1. cubic perovskite MoBaO3: r2SCAN meta-GGA shear modulus G 96 GPa, Young's modulus of elasticity 245 GPa; vs measured: shear modulus 94 GPa (cubic perovskite)
2. Sc2CaO4 (No. 62): r2SCAN meta-GGA electronic contribution to the dielectric constant 4.21, lowest optical phonon frequency ω_opt(Γ) 106 cm⁻¹, ω_max(Γ) with LO–TO splitting 716 cm⁻¹, mean infrared-active phonon frequency 235 cm⁻¹, smallest principal static dielectric constant 18.6
3. Ta2Mn4O9 (No. 165), (0001) surface plane: r2SCAN+U surface energy σ 0.88 J m⁻²
4. CdK2O2 (No. 60): HSE06 hybrid DFT calculated bandgap energy 2.70 eV
5. InZn2PN4 (No. 31): r2SCAN meta-GGA static dielectric constant ε_0 10.8
6. VHgLiO4 (No. 113), (001) surface plane: r2SCAN+rVV10 surface energy σ 0.32 J m⁻²
7. HfH2S (R3m): Boltzmann equation in r2SCAN+rVV10 fractional contribution of intermode tunnelling to κ_ph at T = 300 K from the phonon Boltzmann equation in r2SCAN 0.45 %, lattice thermal conductivity anisotropy ratio κ_max/κ_min at 300 K (BTE, r2SCAN) 1.03, smallest principal value of the lattice thermal conductivity tensor at 300 K from the Boltzmann transport equation with r²SCAN 34.32 W/(m K), average relative linewidth ⟨Γ/ω⟩ at 300 K from the r2SCAN phonon Boltzmann equation 0.98 %, r2SCAN BTE lattice thermal conductivity at 300 K, averaged over x, y and z 35.07 W/(m K)
8. ordered Ga0.5Al0.5Sb (No. 160): the Wannier-Mott model (on r2SCAN's masses and permittivity) (remark: by the Wannier-Mott model) calculated exciton binding energy E_b accounted for in the optical band gap 0.00 eV
9. Hf4N3 (R-3m), spin-orbit: if heavy: Ziman's formula (on r2SCAN's electron-phonon coupling, with PBEsol's spin-orbit correction) temperature coefficient of the phonon-limited resistivity at 300 K (r2SCAN, with any spin-orbit correction) 0.420 % per K
10. Nb4H3Se2S6 (No. 194): r2SCAN+rVV10 (remark: the magnetic order is undecided) magnetization M 0.05 μ_B/atom
11. AlCuNb (No. 38): r2SCAN meta-GGA heat of formation -0.32 eV/atom
12. ordered Cs0.5K0.5ClO4 (No. 11): r2SCANh mean atomic volume 17.3 A^3/atom
13. YBi2O4I (P4/mmm): r2SCAN+rVV10 K_0 77 GPa
14. Ga2MgSiN4 (No. 31): r2SCAN+rVV10 magnetization M 0.00 μ_B/atom
15. TiAl4O8 (No. 12), temperature: 300: Boltzmann equation in PET-MAD, on a structure that the potential relaxed and DFT didn't wave-like tunneling fraction of κ_L at 300 K from the Boltzmann transport equation with a machine learning potential 5.50 %, four-phonon scattering fraction for heat-carrying phonons at 300 K (BTE, MLIP) 7.7 %, MLIP-BTE mean free path Λ_50 at 50% thermal conductivity accumulation at 300 K 21.8 nm, phonon thermal conductivity along a at 300 K from the BTE with MLIP force constants 7.75 W/(m K), bb component of the lattice thermal conductivity tensor at 300 K (BTE with MLIP force constants) 25.42 W/(m K), κ_ph ∥ c (300 K, BTE, ML potential) 10.00 W/(m K)
16. AuAsO4 (C2/c): r2SCAN meta-GGA heat of formation -0.81 eV/atom
17. Sr4Bi2O (I4mm): r2SCAN meta-GGA heat of formation -1.71 eV/atom
18. GaHo3Te2 (No. 12): r2SCAN+rVV10 K_0 63 GPa
19. KAg3Te2 (C2/m), (11-2) surface: r2SCAN+rVV10 surface energy σ 0.42 J m⁻²
20. PdLaSiH (No. 44), NSP calculation: r2SCAN meta-GGA mean atomic volume 17.5 A^3/atom
21. Ga5La3SiO14 (No. 143): Boltzmann equation in r2SCAN average relative linewidth ⟨Γ/ω⟩ at 300 K from the r2SCAN phonon Boltzmann equation 9.13 %
22. kesterite SnBeCu2Se4, temperature: 600, carriers: electrons, doping: 19: AMSET, without screening, in r2SCAN with spin-orbit coupling μ_n at 600 K from AMSET 249 cm²/(V s), Seebeck coefficient calculated with AMSET at 600 K and an electron concentration of 10¹⁹ cm⁻³ -243 uV/K
23. Nb4BaO6 (No. 123): r2SCAN meta-GGA λ_ep⟨(ħω)²⟩ 352 meV², logarithmic moment ω_log of the Eliashberg spectral function at the r2SCAN level, after any spin-orbit correction 29.5 meV
24. Mg3VO4 (I4/mmm): r2SCAN+U maximum on-site magnetic moment 2.20 Bohr magnetons, μ_0M_s 0.00 T, energy of the lowest non-ferromagnetic order relative to the ferromagnetic state -75 meV per magnetic atom